Computed values

With PET-OMat-S (machine-learned potential), we obtain for Al4 Pt1 Rh3 (Pmmm) a lowest q = 0 optical phonon frequency ν$_{opt}$ (minus sign if imaginary) of 88.60 cm⁻¹.